Computed values

Task: estimate the HSE06 result for the (100) surface of MgRh2Zn2 (P4/mbm) (3.4 Å film).
Answer: calculated band gap 0.00 eV

Q: What does PET-OMat-S (machine-learned potential) give for Zr2Ge (I4/mmm)?
A: The bulk modulus is 111 GPa.